DFT results

Compound  System  Method  Remark  Result
[MoO₂Cl(OH)(H₂O)₂] in water  distorted octahedral coordination, spin singlet  ωB97M-V/SMD//B3LYP-D4 with no outer waters  -  IAO-derived charge on the molybdenum atom 1.78 e; Cl ligand charge (IAO) -0.52 e; average H2O ligand charge (IAO) 0.13 e; average net charge per oxo ligand from IAO population analysis -0.57 e; intrinsic atomic orbital (IAO) charge of the hydroxo ligand -0.38 e; charge of the most positive hydrogen atom in the intrinsic atomic orbital basis 0.436 e
[MoO₂(H₃SiO₄)(OH)(H₂O)₂] in water  distorted octahedral, singlet, ligand bound by 1 O, protonated at O ×3; ligand, in any protonation state: silicate  ωB97M-V/SMD//B3LYP-D4 with no outer waters  -  IAO-derived charge on the molybdenum atom 1.89 e; net charge on the H₃SiO₄ ligand from IAO population analysis -0.42 e; average H2O ligand charge (IAO) 0.08 e; intrinsic atomic orbital (IAO) charge of the hydroxo ligand -0.41 e; average net charge per oxo ligand from IAO population analysis -0.61 e; charge of the most positive hydrogen atom in the intrinsic atomic orbital basis 0.433 e
MoF₃(OH)₃²⁻ (aq)  octahedral, S = 1  ωB97M-V/SMD//B3LYP-D4 with no outer waters  a species may have a lower form  IAO-derived charge on the molybdenum atom 1.78 e; average intrinsic atomic orbital (IAO) charge per F ligand -0.70 e; IAO charge per coordinated OH group (avg.) -0.56 e; charge of the most positive hydrogen atom in the intrinsic atomic orbital basis 0.382 e; Mo spin population 1.82
MoO₃(C₂H₃NO₂)²⁻ (aq)  distorted trigonal bipyramidal, singlet, ligand bound by 1 O on N and 1 carbonyl O; ligand, in any protonation state: acetohydroxamate  ωB97M-V/SMD//B3LYP-D4 with no outer waters  -  IAO-derived charge on the molybdenum atom 1.80 e; intrinsic atomic orbital charge on the acetohydroxamate ligand -1.25 e; average net charge per oxo ligand from IAO population analysis -0.85 e
[MoO₂(OH)₂(H₂O)] in water  distorted trigonal bipyramidal, singlet  ωB97M-V/SMD//B3LYP-D4 with no outer waters  -  IAO-derived charge on the molybdenum atom 1.93 e; average net charge per oxo ligand from IAO population analysis -0.63 e; IAO charge per coordinated OH group (avg.) -0.39 e; OH2 ligand group charge from intrinsic atomic orbital analysis 0.10 e; charge of the most positive hydrogen atom in the intrinsic atomic orbital basis 0.430 e
[MoO(OH)₃(H₂O)] in water  distorted trigonal bipyramidal, doublet  ωB97M-V/SMD//B3LYP-D4 with no outer waters  -  IAO-derived charge on the molybdenum atom 1.84 e; IAO charge per coordinated OH group (avg.) -0.47 e; q_IAO(O_oxo) -0.63 e; OH2 ligand group charge from intrinsic atomic orbital analysis 0.20 e; charge of the most positive hydrogen atom in the intrinsic atomic orbital basis 0.447 e; Mo spin population 0.99
aqueous [MoO2(C6H5O7)(OH)]²⁻  distorted octahedral, singlet, ligand bound by 1 alcohol O and 2 carboxyl O, protonated at carboxyl O; ligand, in any protonation state: citrate  ωB97M-V/SMD//B3LYP-D4 with no outer waters  -  IAO-derived charge on the molybdenum atom 1.85 e; intrinsic atomic orbital charge on the citrate ligand -2.07 e; average net charge per oxo ligand from IAO population analysis -0.67 e; intrinsic atomic orbital (IAO) charge of the hydroxo ligand -0.44 e; charge of the most positive hydrogen atom in the intrinsic atomic orbital basis 0.400 e